Computed values

Formula  Case  Theory  Remark  log10 θ_eq of the intact molecule at 250 °C, neglecting reactions
a-SiO2 with a surface OH coverage of 4.1 per nm²  diethyl disulfide adsorbed, surface cell area 1.45 nm², p = 10 Pa  transition-state theory on r2SCAN+rVV10  not checked against measurements; one patch of a glass that a learned potential made; the slab has a lower form  -3.7